Simulation summary

| formula | symmetry | functional | result |
|---|---|---|---|
| Mn2AlSi | I4/mmm | r2SCAN meta-GGA | slope of ln(magnetic moment) vs. ln(volume) 1.13; bulk modulus −V(∂P/∂V) 118 GPa |
| orthorhombic In₂Au₅Pd | Pbam, No. 55 | r2SCAN meta-GGA | 4d-projected electron count per Pd site in the occupied bands 9.4; occupied Pd 4d band center relative to the Fermi level -2.80 eV; 5d-projected electron count per Au site in the occupied bands 9.7; occupied Au 5d band center relative to the Fermi level -4.79 eV; 5s-projected electron count per In site in the occupied bands 1.3; occupied In 5s band center relative to the Fermi level -6.28 eV |